Calculated properties

| Compound | Case | Method | Remark | Thermodynamic +2/0 transition level measured down from the CBM, both charges on a single site [eV] |
|---|---|---|---|---|
| oxygen vacancy in amorphous InGaZnO4 | O site with 2 Ga + 1 Zn neighbours, averaged over 6 sites | HSE | a learned potential made the glass; not checked against measurements; the RPA puts such levels lower in energy; some of its traps are shallow in r2SCAN, and may ionise in a larger cell | -0.24 |